First-principles data

- ZnIrSbO6 in P4_2nm, No. 102, at 300 K: DFT (r2SCAN) percentage ratio of third-order to harmonic forces under classical thermal sampling 13, four-phonon scattering as a percentage of all scattering of heat-carrying phonons 5, wave-like tunneling share of κ_L in percent 2
- VMoF6 in R-3, at 600 K: r2SCAN+U percentage ratio of third-order to harmonic forces under classical thermal sampling 27, four-phonon scattering as a percentage of all scattering of heat-carrying phonons 18, wave-like tunneling share of κ_L in percent 12
- GdMoN3 in C2/c, No. 15, at 600 K: DFT (r2SCAN) percentage ratio of third-order to harmonic forces under classical thermal sampling 18, four-phonon scattering as a percentage of all scattering of heat-carrying phonons 12, wave-like tunneling share of κ_L in percent 19
- BaBiMgF7 in P2_1/c, No. 14, at 300 K: DFT (r2SCAN) percentage ratio of third-order to harmonic forces under classical thermal sampling 21, four-phonon scattering as a percentage of all scattering of heat-carrying phonons 15, wave-like tunneling share of κ_L in percent 64